Simulation summary

Compound  Symmetry  Theory  Largest spin moment on one atom [μB]  Poisson's ratio (Hill average)  Longitudinal speed of sound in a polycrystal [km/s]  Transverse speed of sound in a polycrystal [km/s]  Elastic Debye temperature [K]  experimental value
rock-salt EuTe  Fm-3m  PBE  6.617  0.218  3.132  1.880  190.0  ordered moment 6.94 μB (NaCl type, for Eu, extrapolated to 0 K), Debye temperature 140 K (calorimetric, specific heat)